Simulation summary

Crystal & Case & Method & Charge on the Ni atom from Hirshfeld population analysis (HPA) [e] & Spin population (Hirshfeld) of the nickel atom \\
\hline
gaseous Ni(PH3)⁻ & doublet, in loosely held pieces, anion of: (phosphine)nickel & ωB97X-D3(BJ) & -0.84 & 1.01 \\